Calculated properties

Within GGA-PBEsol, orthorhombic Ba4P2S in Cmce is found to have a conduction-band effective mass of 0.22 mₑ. Within r²SCAN, GaAl3N4 in P-4m2 (-3.6% biaxial strain in the (001) plane) is found to have a V/N of 10 Å³ per atom. triclinic Bi4O7 in P-1 ((001) plane strained biaxially by +1%) was studied in GGA-PBEsol (remark: doubtful), where its static dielectric constant κ equals 39. 2H delafossite YCuO2 ((10-10) plane strained biaxially by +1.6%) was studied in GGA-PBEsol, where its frequency of the lowest Γ-point optical mode (negative values denote imaginary frequencies) equals 42.29 cm⁻¹, its isotropic average of the lattice thermal conductivity tensor at 300 K equals 18.60 W/(m K), its lattice contribution to the thermal conductivity normal to the c axis at 300 K equals 15.41 W/(m K), its c-axis phonon thermal conductivity κph at T = 300 K equals 24.99 W/(m K) and its average lattice thermal conductivity of the isotopically pure crystal at 300 K equals 18.90 W/(m K).